B2GP-PLYP-D3(BJ)//ωB97X-D3(BJ) predicts that gaseous SnCl3(StBu) (name: (tert-butanethiolato)trichlorotin) (remark: not checked against measurements) has a first vertical ionization energy of 9.51 eV, an adiabatic ionization energy of 9.07 eV, a VEA of 0.88 eV, an EA (adiabatic) of 2.03 eV and a first VDE of the corresponding monoanion of 3.30 eV.

r²SCAN-D4//ωB97X-D3(BJ) gives gaseous Pt(MeCp)Me (name: methyl(methylcyclopentadienyl)platinum) (remark: not checked against measurements; a ground state's spin is unsure) a first vertical ionization energy of 7.24 eV, an adiabatic ionization energy of 6.74 eV, a VEA of 0.91 eV and an adiabatic electron affinity EA_ad (anion undergoes rearrangement) of 1.52 eV.

PBE0-D3(BJ)//ωB97X-D3(BJ) gives gaseous SiI4 (name: silicon tetraiodide) a first vertical ionization energy of 9.04 eV.

PBE0-D3(BJ)//ωB97X-D3(BJ) predicts that gaseous NbMe5 (name: pentamethylniobium) (remark: not checked against measurements) has a first vertical ionization energy of 8.73 eV, an adiabatic ionization energy of 7.71 eV, a VEA of 0.52 eV, an EA (adiabatic) of 0.82 eV and a first VDE of the corresponding monoanion of 1.09 eV.

CCSD(T)//ωB97X-D3(BJ) gives gaseous AsCl2(NHMe) (name: dichloro(methylamino)arsine) (remark: not checked against measurements) a first vertical ionization energy of 9.88 eV, an EA (adiabatic) of 1.37 eV and a first VDE of the corresponding monoanion of 2.92 eV.

B2GP-PLYP-D3(BJ)//ωB97X-D3(BJ) predicts that gaseous RhCp(CO)(py) (name: carbonyl(cyclopentadienyl)(pyridine)rhodium) (remark: not checked against measurements) has a first vertical ionization energy of 6.29 eV, an adiabatic ionization energy of 6.11 eV, a VEA of -0.02 eV, an EA (adiabatic) of 0.33 eV and a first VDE of the corresponding monoanion of 0.39 eV.

r²SCAN-D4//ωB97X-D3(BJ) gives gaseous Nb(OMe) (name: methoxoniobium) (remark: not checked against measurements) a first vertical ionization energy of 6.65 eV, an adiabatic ionization energy of 6.21 eV, a VEA of 0.44 eV, an EA (adiabatic) of 0.47 eV and a first VDE of the corresponding monoanion of 0.48 eV.

PBE0-D3(BJ)//ωB97X-D3(BJ) gives gaseous CuCl(OH2) (name: aquachlorocopper) (remark: not checked against measurements; the double hybrid and the other functionals disagree) a first vertical ionization energy of 8.97 eV and an adiabatic ionization energy of 8.87 eV.

ωB97M-V//ωB97X-D3(BJ) gives gaseous GeCl4(NMe3) (name: tetrachloro(trimethylamine)germanium) (remark: not checked against measurements) a first vertical ionization energy of 10.44 eV, an AIE (cation is a loosely bound fragment complex) of 7.65 eV, a VEA of 0.70 eV, an adiabatic electron affinity (AEA) with the anion as a loose complex of fragments of 2.02 eV and a VDE of the anion (dissociated into weakly bound fragments) of 3.25 eV.

ωB97M-V//ωB97X-D3(BJ) predicts that gaseous MoBr3 (name: molybdenum tribromide) (remark: not checked against measurements) has a first vertical ionization energy of 9.00 eV, an adiabatic ionization energy of 8.84 eV, a VEA of 2.13 eV, an EA (adiabatic) of 2.79 eV and a first VDE of the corresponding monoanion of 3.32 eV.

ωB97M-V//ωB97X-D3(BJ) predicts that gaseous MnMe(CO)2 (name: dicarbonyl(methyl)manganese) (remark: not checked against measurements) has a first vertical ionization energy of 6.96 eV and an adiabatic ionization energy of 6.39 eV.

PBE0-D3(BJ)//ωB97X-D3(BJ) predicts that gaseous SiCl2(OSiMe3) (name: dichloro(trimethylsiloxo)silicon) (remark: not checked against measurements) has a first vertical ionization energy of 8.65 eV, an adiabatic ionization energy of 7.03 eV, a VEA of 1.31 eV, an EA (adiabatic) of 2.39 eV and a first VDE of the corresponding monoanion of 3.40 eV.

ωB97M-V//ωB97X-D3(BJ) gives gaseous V(NH2)4 (name: tetraamidovanadium) (remark: not checked against measurements; unsure, as CCSD(T) disagrees) a first vertical ionization energy of 7.75 eV, an adiabatic ionization energy of 7.05 eV and a first VDE of the corresponding monoanion of 1.44 eV.

r²SCAN-D4//ωB97X-D3(BJ) predicts that gaseous SnH(OMe)2 (name: hydridodimethoxotin) (remark: not checked against measurements) has a first vertical ionization energy of 8.15 eV, an adiabatic ionization energy of 7.44 eV, a VEA of 1.66 eV, an EA (adiabatic) of 2.44 eV and a first VDE of the corresponding monoanion of 3.05 eV.

r²SCAN-D4//ωB97X-D3(BJ) gives gaseous InMe (name: methylindium) (remark: not checked against measurements) a first vertical ionization energy of 7.43 eV and an adiabatic ionization energy of 7.26 eV.

CCSD(T)//ωB97X-D3(BJ) predicts that gaseous AlCl2(NMe2) (name: dichloro(dimethylamido)aluminium) has a first vertical ionization energy of 9.00 eV.